Ca4NSbBr2 (I-4m2), at 4 GPa; PBEsol; change in volume -8.121 %
NaCdSb (Pnma); MACE-MPA-0 (machine-learned potential); lowest optical phonon at the zone centre (negative if imaginary) 38.12 cm⁻¹
Be5Au (F-43m); BLYP (remark: doubtful); shear modulus (Hill average) 127.0 GPa; Young's modulus (Hill average) 312.2 GPa; elastic constant C11 367.5 GPa; elastic constant C12 104.4 GPa; elastic constant C44 124.1 GPa; Poisson's ratio (Hill average) 0.229
Pb6SSe2Te3 (C2/m); PBEsol (remark: doubtful); mean electron mass 0.12 electron masses